{"formula": "monoclinic Ni16Ge15Te", "sg": "Pm, no. 6", "xc": "r2SCAN", "density [g/cm3]": 8.03, "E_hull (compound itself excluded from the hull) [meV atom⁻¹]": 57, "cohesive energy per atom [eV per atom]": 4.42, "density of states at the Fermi energy [per eV per atom]": 0.33}